First-principles data

r2SCAN run on Ba₂CoAuN(100) surface (space group P4/mmm), terminated by BaAu over BaCoN finished: work function φ = 2.27 eV
r²SCAN+rVV10 run on Cs₂Mo₃As₃(213̄0) surface (space group P6̄m2), terminated by As (out of CsAs₂) over As (out of CsMoAs), Mo (out of CsMo), Mo (out of MoAs) and As finished: work function φ = 3.89 eV
r2SCAN run on Li(O2)4 (space group R-3m), (02-21) surface, ending in O (out of 4 O) over O (out of 4 O) and Li finished: work function φ = 4.81 eV
r2SCAN run on VPd₆In(100) surface (space group P4/mmm), terminated by 4 Pd over VPd₂In finished: work function φ = 4.78 eV
r2SCAN run on LaPt₂B(101̄0) surface (space group P6₂22), terminated by half a layer of Pt over Pt finished: work function φ = 3.87 eV
r2SCAN run on Heusler Zr₂TiAl(110) surface, terminated by Zr₂TiAl over Zr₂TiAl finished: work function φ = 3.97 eV
r2SCAN run on SrSi6 (space group Cmcm), (110) surface, ending in 2 Si over Sr finished: work function φ = 3.64 eV
r2SCAN run on ThRhGa (space group P-62m), (0001) surface, ending in Th3Rh over Rh2Ga3 finished: work function φ = 3.37 eV